With r²SCAN molecular dynamics, we obtain for one impact of a neutral 25 eV Br atom on rearranged form of bare β-Si3N4(0001) (incident along the normal, on a line that passes 1.78 Å from N 0.8 Å below the top and 0.46 Å from Si 1.9 Å below the top, slab at 0 K, at the moment of the greatest force on the projectile) (remark: one trajectory, not a mean) a force on the incident particle of 34.0 eV/Å, a distance from the impinging particle to its closest silicon neighbor of 1.69 Å, a depth of the incident particle beneath the highest host atom (negative when above) of 0.39 Å and an instantaneous projectile kinetic energy of 10.54 eV.
With r²SCAN molecular dynamics, we obtain for one impact of a neutral 25 eV Kr atom on Si0.5Ge0.5(100)-(2×1), with one Cl on each dimer atom (incident along the normal, on a line that passes 0.53 Å from Cl 2.0 Å above the top and 1.22 Å from Ge at the top, slab at 0 K, at the moment of the greatest force on the projectile) (remark: one trajectory, not a mean) a force on the incident particle of 24.3 eV/Å, a distance from the impinging particle to its closest chlorine neighbor of 1.83 Å, a depth of the incident particle beneath the highest host atom (negative when above) of -3.47 Å and an instantaneous projectile kinetic energy of 12.16 eV.
Calculations on one impact of a neutral 25 eV Ar atom on bare Ru(0001) (incident along the normal, on a line that passes 1.49 Å from Ru at the top and 1.54 Å from Ru at the top, slab at 0 K, at the moment of the greatest force on the projectile) with r²SCAN molecular dynamics (remark: one trajectory, not a mean) yield a force on the incident particle of 24.4 eV/Å, a distance from the impinging particle to its closest ruthenium neighbor of 1.74 Å, a depth of the incident particle beneath the highest host atom (negative when above) of -0.74 Å and an instantaneous projectile kinetic energy of 7.26 eV.
With r²SCAN molecular dynamics, we obtain for one impact of a neutral 25 eV Ar atom on a-SiO2 bearing 4.1 Si–CH3 groups per nm² (incident along the normal, aimed at a point 0.1 Å from the middle of the widest gap between the top atoms, on a line that passes 1.83 Å from O 1.7 Å below the top and 1.53 Å from O 2.5 Å below the top, slab at 0 K, at the moment of the greatest force on the projectile) (remark: one trajectory, not a mean; a learned potential made the glass) a force on the incident particle of 24.3 eV/Å, a distance from the impinging particle to its closest silicon neighbor of 1.76 Å and a depth of the incident particle beneath the highest host atom (negative when above) of 2.41 Å.
Calculations on one impact of a neutral 25 eV Kr atom on fluorinated (-111) facet of m-HfO2 carrying 18.3 F per nm² (incident along the normal, aimed at a point 0.1 Å from the highest Hf atom, on a line that passes 0.54 Å from F 1.8 Å above the top and 0.10 Å from Hf at the top, slab at 0 K, at the moment of the greatest force on the projectile) with r²SCAN molecular dynamics (remark: one trajectory, not a mean) yield a force on the incident particle of 18.2 eV/Å, a distance from the impinging particle to its closest fluorine neighbor of 1.79 Å, a depth of the incident particle beneath the highest host atom (negative when above) of -3.08 Å and an instantaneous projectile kinetic energy of 14.73 eV.
With r²SCAN molecular dynamics, we obtain for one impact of a neutral 50 eV Ar atom on WSe2 monolayer (incident along the normal, aimed at a point 0.1 Å from the middle of the widest gap between the top atoms, on a line that passes 1.81 Å from Se at the top and 1.94 Å from Se at the top, slab at 0 K, at the moment of the greatest force on the projectile) (remark: one trajectory, not a mean) a force on the incident particle of 15.9 eV/Å, a distance from the impinging particle to its closest selenium neighbor of 1.94 Å, a depth of the incident particle beneath the highest host atom (negative when above) of -0.57 Å and an instantaneous projectile kinetic energy of 34.41 eV.
With r²SCAN molecular dynamics, we obtain for one impact of a neutral 25 eV Xe atom on bare W(110) (incident along the normal, on a line that passes 0.87 Å from W at the top and 0.84 Å from W 2.1 Å below the top, slab at 0 K, at the moment of the greatest force on the projectile) (remark: one trajectory, not a mean) a force on the incident particle of 45.6 eV/Å, a distance from the impinging particle to its closest tungsten neighbor of 1.88 Å, a depth of the incident particle beneath the highest host atom (negative when above) of -1.51 Å and an instantaneous projectile kinetic energy of 8.27 eV.